First-principles data

LAK on r2SCAN geometries predicts that GaAlAs2:Si (P-4m2, [Si] = 3.4×10²⁰ cm⁻³, 3.12% of Al sites) (ordered alloy, periodic array of neutral dopants, at the undoped r2SCAN lattice, no spin-orbit coupling) (remark: the same calculation in HSE06 missed its lab check) has a calculated bandgap shift upon doping, measured between the host-like band edges of -0.022 eV. LAK on r2SCAN geometries gives P-site-doped GaP (F-43m) with 7.7×10²⁰ S atoms per cm³ (3.12% of that sublattice) (periodic array of neutral dopants, at the undoped r2SCAN lattice, no spin-orbit coupling) (remark: the same calculation in HSE06 missed its lab check) a calculated bandgap shift upon doping, measured between the host-like band edges of 0.009 eV. r²SCAN predicts that In-doped Zn2SnO4 (P4122), 6.25% In_Zn, 1.5×10²¹ cm⁻³ (periodic array of neutral dopants, site beside 6 O, at the undoped r2SCAN lattice, site symmetry 2, no spin-orbit coupling) (remark: the same calculation in HSE06 missed its lab check; another form is close in energy, and other methods may prefer it) has a calculated bandgap shift upon doping, measured between the host-like band edges of -0.058 eV. r²SCAN gives CdSe:In (wurtzite, P6₃mc) with In replacing 1.39% of the Cd atoms (2.4×10²⁰ cm⁻³) (periodic array of neutral dopants, at the undoped r2SCAN+rVV10 lattice, no spin-orbit coupling) (remark: the same calculation in HSE06 missed its lab check) a calculated bandgap shift upon doping, measured between the host-like band edges of -0.034 eV. HSE06 on r2SCAN geometries predicts that InSb (F-43m) with Si on 3.12% of the In sites (4.5×10²⁰ cm⁻³) (periodic array of neutral dopants, at the undoped r2SCAN+rVV10 lattice, no spin-orbit coupling) (remark: this method missed its lab check) has a calculated bandgap shift upon doping, measured between the host-like band edges of -0.132 eV. LAK on r2SCAN geometries gives InGaZnO4 (R3m) with V on 11.1% of the Ga sites (1.4×10²¹ cm⁻³) (crystal with Ga and Zn in separate layers, periodic array of neutral dopants, at the undoped r2SCAN lattice, site symmetry m, no spin-orbit coupling) (remark: not checked against measurements; another form is close in energy, and other methods may prefer it; other states lie between the host-like edges) a calculated bandgap shift upon doping, measured between the host-like band edges of 0.074 eV. r²SCAN gives AlN (P63mc) with Bi on 2.78% of the N sites (1.3×10²¹ cm⁻³) (periodic array of neutral dopants, at the undoped r2SCAN lattice, no spin-orbit coupling) (remark: the same calculation in HSE06 missed its lab check; other states lie between the host-like edges) a calculated bandgap shift upon doping, measured between the host-like band edges of 0.051 eV. r²SCAN predicts that Al-doped MgZnO2 (Pmc2₁), 12.5% Al_Zn, 2.6×10²¹ cm⁻³ (ordered alloy, periodic array of neutral dopants, at the undoped r2SCAN lattice, no spin-orbit coupling) (remark: the same calculation in HSE06 missed its lab check) has a calculated bandgap shift upon doping, measured between the host-like band edges of -0.002 eV.